Calculated properties

According to r2SCAN, a (11-20) slab of ZnMgSe₂ (R3m, No. 160) (8.1 Å film) has an electron affinity of 3.25 eV.
At the MACE-MPA-0 (machine-learned potential) level, Pb₂SnCd₃Au₉ (R3, No. 146) shows a bulk modulus of 65 GPa.
At the LDA level, Mg₄LiB₃N₆ (Im-3m, No. 229) shows a computed band gap of 1.29 eV.
At the r2SCAN+D3(BJ) level, a freestanding sheet of GeSSe (P3m1, No. 156) (1 layer) shows a cleavage energy of 0.32 J/m².
At the PBE0@PBE level, rock-salt ZnO (Fm-3m, No. 225) shows a computed smallest direct gap of 4.136 eV. Experimentally, ZnO (P63mc) has a band gap of 3.2 eV (bulk).
According to PBE, MnP-type NiSi (Pnma) has a density of states within about 0.2 eV of the Fermi level of 0.258 states/eV per atom.
At the PBEsol level, Si3SnC2 (P321) shows a formation energy of 0.28 eV per atom.
According to vdW-DF-C09, a (10-10) slab of Sn₂MgBr₆ (P-31m, No. 162) (12.2 Å film) has an ionization energy of 5.78 eV.